Calculated properties

Ba2 Fe1 O6 Sn1 (P4/mmm, no. 123) by r2SCAN (remark: the magnetic order is undecided) => magnetization M 0.0 μB/atom